formula	system	method	remark	nuclear quadrupole interaction constant C_Q(¹¹⁵In) [MHz]	quadrupolar asymmetry parameter η_Q
amorphous InGaZnO4 with a low mass density of 4.75 g cm⁻³	In atom (with a share of the trapped electrons; neighbours O at 2.08, 2.17, 2.27 and 2.54 Å; nearest metal Ga at 2.61 Å; 1.46 Å from the defect) at an O vacancy (charge 0; the missing O was bonded to 2 In and 1 Ga; nearest metals In at 1.5 Å, Ga at 1.9 Å, Zn at 3.0 Å, In at 3.1 Å and Ga at 3.4 Å)	HSE06 on r2SCAN geometries	such values missed their lab check, which had only other elements; a learned potential made the glass; includes a lasting rearrangement of the glass; the sign means little, as η is near 1	-369	0.94